When the band of the Si-Si stretch of SiH2 bonded to Si (one mode per cell) at the reacting site after the step Si2H6(g) → Si2H5* + H* (at the two atoms of one dimer (bare Si and bare Si)) on (2×1) reconstruction of clean Si(001) (supercell cross-section 2.4 nm²) is calculated with rev-vdW-DF2 (remark: not checked against measurements; the product may have lower forms), the infrared intensity I⊥ (per cell, field perpendicular to the surface plane) is 1.1 km/mol. When the band of the Si-H stretch of SiH2 bonded to I and O (2 modes per cell) at the reacting site after the step O-H* + SiH2I2 → O-SiH2I* + HI on amorphous SiO2 with 4.1 OH per nm² (1.5 nm² cell) is calculated with DFT-PBEsol (remark: not checked against measurements; one small patch, and a learned potential made the glass; the product may have lower forms; rough, from few k-points), the total in-plane IR intensity per cell (both components added) is 61 km/mol. When the band of the rock of NH2 bonded to Si (3 modes per cell) at the reacting site before the step N-H* + Hf(OMe)4 → N-Hf(OMe)3* + MeOH on β-Si3N4(0001) with surface densities of 6.0 nm⁻² for NH2 and 6.0 nm⁻² for NH (supercell cross-section 1.5 nm²) is calculated with DFT-PBEsol (remark: not checked against measurements; less sure, as it couples to atoms that were held; rough, from few k-points), the total in-plane IR intensity per cell (both components added) is 600 km/mol. We ran r2SCAN+rVV10 on the band of the antisymmetric deformation of CH3 bonded to Si (6 modes per cell) at the reacting site after the step O-H* + SiMe3(NMe2) → O-SiMe3* + HNMe2 on hydroxyl-terminated α-Al2O3(0001) (15.3 μ-OH/nm²) (supercell cross-section 1.4 nm²) (remark: not checked against measurements; the product may have lower forms) and found that its infrared intensity I⊥ (per cell, field perpendicular to the surface plane) is 6.2 km/mol. We ran DFT-PBEsol on the band of the torsion of OH2 bonded to Hf (3 modes per cell) on hydroxylated monoclinic HfO2(-111), with 2.3 terminal OH, 2.3 bridging OH and 2.3 H2O per nm² (1.3 nm² cell) (remark: not checked against measurements; rough, from few k-points) and found that its total in-plane IR intensity per cell (both components added) is 150 km/mol. When the band of the scissor of NH2 bonded to Ga (the 4th highest in wavenumber of 4 such; 3 modes per cell) on GaN(0001) with a full mixed monolayer on the first-layer Ga atoms (75% NH2, 25% NH3) (supercell cross-section 1.0 nm²) is calculated with DFT-PBEsol (remark: not checked against measurements; the slab has an unscreened polarization field; rough, from few k-points), the total in-plane IR intensity per cell (both components added) is 84 km/mol. We ran r2SCAN+rVV10 on the band of the antisymmetric deformation of CH3 bonded to C (2 modes per cell) at the reacting site after the step EtSH → SEt* + H* (EtSH dissociates at a bond to H) on bare Cu(111) (0.9 nm² cell) (remark: not checked against measurements; the product may have lower forms) and found that its infrared intensity I⊥ (per cell, field perpendicular to the surface plane) is 7.7 km/mol. We ran DFT-PBEsol on the band of the umbrella of CH3 bonded to C (one mode per cell) at the reacting site after the step EtSH → SEt* + H* (EtSH dissociates at a bond to H) on adsorbate-free Co(0001) (supercell cross-section 0.8 nm²) (remark: not checked against measurements; the product may have lower forms) and found that its infrared intensity I⊥ (per cell, field perpendicular to the surface plane) is 0.1 km/mol.